Computed values

* PoOI2 (space group #11): r2SCAN+rVV10 net magnetic moment 0.00 μB/atom
* YZr2AlN (space group #63): DFT-r2SCAN density 5.52 g/cm³, energy above competing phases 101 meV/atom, cohesive energy 5.76 eV/atom, states at Fermi level 0.69 per eV per atom
* Si: silicon with 1 F and 2 Si added, structure 17980e: PBEsol energy from the start 0.56 eV
* GaAs, doped with 10^19.3 cm⁻³ Zn, grown at 600 °C with anion share 0.8 and 10^−1 bar of hydrogen, annealed at 400 °C: HSE (33% exact exchange) defect energies in mass action (remark: in holes, at the solubility limit) log10 of the doping limit per cm³ 19.44